DFT results

Task: estimate the rev-vdW-DF2 result for the band of the O-H stretch of weakly hydrogen-bonded OH bonded to Si (the lower in wavenumber of 2 such; 2 modes per cell) at the reacting site before the step O-H* + SiMe3Cl → O-SiMe2Cl* + CH4 on hydroxylated α-cristobalite SiO2(101) (single silanols, 4.9 OH/nm²) (cell area 1.6 nm²).
Answer: average bond length for the stretching mode 0.981 Å